Calculated properties

thermal ALD, Ni(iPr-dad)2 → O3, Ni on Ni(111) (doses: 10 Pa for 2 s then 100 Pa for 10 s, with 5 s purges, iPr-dad: 1,4-diisopropyl-1,4-diazabutadiene) was studied in a mean-field microkinetic model on r2SCAN+rVV10//rev-vdW-DF2 (worse than guessing on published processes) (remark: this model missed its lab check; the growth of metal is probably false, as such processes give oxides; the model has no sink for the precursor's carbon, so any that stays limits growth; saturation is unsure, as dense layers rebuild the surface; self-limited growth), where its net Ni loading per cycle at T = 300 °C equals 1.4 atoms/nm² and its net Ni loading per cycle at T = 400 °C equals 1.5 atoms/nm².